Simulation summary

Formula; System; Functional; Result
[SeO(OH)2](aq); trigonal pyramidal, singlet; B3LYP-D4/C-PCM with 12 explicit outer waters; "average Se–O(oxo) bond length 1.649 Å; mean Se–O(hydroxo) distance 1.781 Å; average number of solute–outer water hydrogen bonds with the solute as donor 2; mean number of hydrogen bonds donated to the solute by outer-shell water molecules 3"
aqueous [SeO4]²⁻; tetrahedral, singlet; B3LYP-D4/C-PCM with 12 explicit outer waters; "average Se–O(oxo) bond length 1.662 Å; average number of solute–outer water hydrogen bonds with the solute as donor 0.0; mean number of hydrogen bonds donated to the solute by outer-shell water molecules 9"